## Pd2Au5Zn [Pbam]
PBEsol+DMFT results
maximum dynamically screened moment of a d shell in the paramagnetic state: 0.009 μB
largest instantaneous d-shell magnetic moment: 0.585 μB